Calculated properties

formula, system, theory, remark, result
an extra In atom in amorphous Zr2Al2O7, "charge 0, mean over cells' lowest sites", r²SCAN, a learned potential made the glass; charge or spin leaves the guest in some cells, Bader charge of In 0.92 e; total magnetic moment 1 μ_B
"Si-C oxidation in Si(OH)₂F-CH₂SiH₃ (SiC or SiCO cluster model) by peroxyethanoic acid, aqueous", "stepwise oxidation mechanism, 3 additional explicit waters, etchant concentration 1 mol/L", PBE0-D3(BJ)/SMD//B3LYP-D4, this method missed its lab check, "Gibbs free energy of the reactant complex relative to the separated reactants at 25 °C 13.5 kJ/mol; G_rel of the intermediate (adduct, 25 °C, separated reactants as reference) 64.1 kJ/mol; Gibbs energy of TS II relative to the separated reactants, C–O bond formation, Si–C bond cleavage, O–O bond cleavage and H transfer, 25 °C 130.0 kJ/mol; Gibbs energy ΔG of the post-reactive complex relative to the reactants at infinite separation (25 °C) -295.0 kJ/mol"
gas-phase dissociative ionization e⁻ + P(NHMe)3 → P(NHMe)2 + NHMe⁺ (rearranged) + 2 e⁻, -, CCSD(T)//ωB97X-D3(BJ), not checked against measurements, thermochemical onset at 0 K 9.27 eV
sinoite (Si₂N₂O), "vanadium on the Si site, charge 0, spin 1/2, about C1 symmetry, nucleus: Si with 1 O at 1.62 Å and 3 N at 1.72 Å, 3.03 Å from the atom with the most spin, mean of 2 alike", HSE, -, spin density integrated over the atom's Voronoi cell 0.007 electrons; local s-channel spin population (PAW-sphere projection) 0.003 electrons; PAW-sphere p spin population of the atom 0.004 electrons; atomic d spin population ρd (PAW sphere) 0.001 electrons